LAK on r2SCAN geometries run on amorphous ternary oxide containing gallium and zinc in a mole ratio of 5 to 1, O atom (bonded to 2 Ga and 1 Zn; 3.56 Å from the defect) at an O vacancy (charge 0; the missing O was bonded to 3 Ga; nearest metals Ga at 1.6 Å, Ga at 1.7 Å, Ga at 2.1 Å, Zn at 2.8 Å and Ga at 3.0 Å) (remark: such values missed their lab check; a learned potential made the glass) finished: ¹⁷O quadrupole coupling constant (C_Q) = 5.32 MHz
r2SCAN+rVV10 run on glassy GeO2, one H2O molecule, diffusion bottleneck in a single cell, its center 2.01 Å from the closest atom of the guest-free glass, closest contact d(H–O) = 1.93 Å (remark: not checked against measurements; a learned potential made the glass; one of the path's saddles is unconfirmed, so the barrier may be too low; a lower path may be missing) finished: gas permeation barrier, taken as the maximum insertion energy along the easiest path through the glass with respect to the free gas = -0.20 eV, diffusion barrier (highest point on the lowest-barrier path through the glass, relative to the lowest-energy site) = 1.16 eV, ΔE_ZPE for the barrier to permeation = 0.10 eV
ωB97X-D3(BJ) run on gaseous YCl2(NHtBu)⁺, doublet, rearranged, cation of: (tert-butylamido)dichloroyttrium finished: shortest Y–Cl distance = 2.397 angstrom, internuclear separation R(Y–N) = 2.371 angstrom
harmonic transition-state theory on RPBE//rev-vdW-DF2 run on surface reaction Al(N(CH3)2)F(ads) → AlF(ads) + N(CH3)2(ads) on RuAl(110) with Al/Ru termination finished: log10 of the forward rate constant in s⁻¹ at 200 °C = 5.8, log10 of the forward rate constant in s⁻¹ at 300 °C = 6.9, log10 of the forward rate constant in s⁻¹ at 400 °C = 7.7, log10(k_rev/s⁻¹) at 300 °C, per site at unit coverages = 10.2
HSE06-D3(BJ)//r2SCAN+rVV10 run on otherwise uncovered silicon (001) surface with 2×1 periodicity, reaction F* + H* → HF(g) (recombinative desorption) at the two atoms of one dimer (Si-F and Si-H), in-plane supercell area 2.36 nm² (remark: not checked against measurements) finished: net reaction energy to the desorbed, separated products = 2.89 eV
optB88-vdW//rev-vdW-DF2 run on the reaction SiH3CH3* → CH3* + SiH3* on Si-terminated NbSi2(10-12) precovered with 16.3 F per nm², 1.53 nm² cell (remark: the same calculation in rev-vdW-DF2 missed its lab check on clean surfaces' barriers; the surface itself rearranges; it may split as it lands; the layer has a lower arrangement that the search missed; the layer rearranges into a higher form than its reference, and a lower one may exist; may include a further rebuilding of the surface; a lower path, on which other bonds change too, may exist) finished: forward activation barrier from the adsorbed reactant = 4.78 eV
r²SCAN run on zinc-blende GaAs [F-43m], N on As's site next to a vacancy of Ga, in its lowest form at each charge (remark: the spin is unsure) finished: (-1/-2) defect level above the top of the valence band = 0.30 eV, pressure coefficient of the (-1/-2) transition level relative to the valence band maximum = -4 meV/GPa, pressure coefficient of E_C − ε(-1/-2) = 115 meV/GPa
harmonic transition-state theory on rev-vdW-DF2 run on SiCl2F2* → SiCl2F* + F* on the Ni/Si-terminated NiSi(010) surface (lattice parameters b < a < c) (remark: this method missed its lab check on barriers; the path may rise further; only an estimate, as no saddle converged) finished: log10 of the forward rate constant in s⁻¹ at 200 °C = 3.6, log10 of the forward rate constant in s⁻¹ at 300 °C = 5.1, log10 of the forward rate constant in s⁻¹ at 400 °C = 6.1, log10(k_rev/s⁻¹) at 300 °C, per site at unit coverages = -2.9, log10 of the reactive sticking probability at 300 °C = -8.6
rev-vdW-DF2 run on surface-hydroxylated α-Al2O3(0001) with bridge-bonded OH at an areal density of 15.3 nm⁻², band of the antisymmetric Si-C stretch of CH3 bonded to Si (mixed with the Al-O stretch of OH bonded to two Al; rock of CH3 bonded to Si; 2 modes per cell) at the reacting site before the step O-SiMe3* + TiCl4 → O-TiCl3* + SiMe3Cl (earlier: SiMe3(NMe2) binds at O-H and loses NMe2 as HNMe2), 1.4 nm² per periodic cell (remark: such values missed their lab check in r2SCAN+rVV10) finished: intensity-weighted band centre (harmonic) = 648 cm-1
r2SCAN+rVV10//rev-vdW-DF2 run on dissociation of adsorbed HCHO into HCO* and H* on Al-terminated Ni2Al3(10-11) (remark: the same calculation in rev-vdW-DF2 missed its lab check; the barrier may be too low, as DFT didn't follow the whole path) finished: forward activation barrier from the adsorbed reactant = 0.91 eV, transition-state energy referenced to the vapor-phase reactant = -1.88 eV
ωB97M-V/C-PCM//B3LYP-D4 run on aqueous Sn(OH)2F-OSn(OH)3 + OH⁻ reaction (Sn–O cleavage, SnO2 cluster model), 3 additional explicit water molecules, 1 M etchant, hydrolysis (remark: this method missed its lab check; the metal has fewer neighbors than in many solids, so may react far more easily than its film; the metal may hold too few waters; ωB97M-V's barriers on metals are below measured ones; forms with a further bridge, which can be much lower, were left out) finished: ΔG‡(25 °C, largest rise from reactants or any earlier minimum) = 46.7 kJ mol⁻¹
r2SCAN ΔSCF on r2SCAN+rVV10 geometries run on bare Ir(111), C atom (bonded to 3 H and C; one of 3 alike) of intact adsorbed tBuOH, coverage 0.98 per nm² (remark: not checked against measurements) finished: core-level C 1s binding-energy shift (relative to C bonded to 3 H and C in gaseous tBuOH, after adding the adsorbate-free surface's work function) = -0.64 eV, initial-state part of the C 1s shift (relative to C bonded to 3 H and C in gaseous tBuOH, after adding the adsorbate-free surface's work function) = 1.44 eV, final-state (screening) part of the C 1s shift (relative to C bonded to 3 H and C in gaseous tBuOH, after adding the adsorbate-free surface's work function) = -2.08 eV